Simulation summary

LuY3B4 (Cm), -0.8% equibiaxial strain in (001) / r2SCAN+SOC / density of states within about 0.2 eV of the Fermi energy: 0.581 states/eV per atom